Simulation summary

Calculations on layered hexagonal (held flat) GaN with Zn on 25% of the cation sites and Si on 25% of the cation sites (stress-free, one quasi-random Ga24Zn12Si12N48 cell) with DFT (LDA) (remark: not checked against measurements) yield a total energy difference with respect to the wurtzite phase of 473.0 meV per formula unit. Calculations on one triplet O2 molecule in amorphous SiOCN with 11 at.% H (Si40O40N18C10H14 model) (at one cell's bottleneck, in a ring of 10 Si, 4 C and 6 O atoms, centred 1.34 Å from the nearest atom of the undisturbed glass, closest contact O to H 2.14 Å) with r2SCAN+rVV10 (remark: not checked against measurements; the glass is a bond-switching model; the search can miss sites where the gas takes an electron or reacts; the barrier is only a lower bound for its path) yield an activation energy for permeation, from the gas phase to the top of the easiest path through the glass of 0.46 eV, a diffusion barrier (highest point on the lowest-barrier path through the glass, relative to the lowest-energy site) of 0.79 eV and a ZPE correction to the activation energy of permeation of 0.04 eV.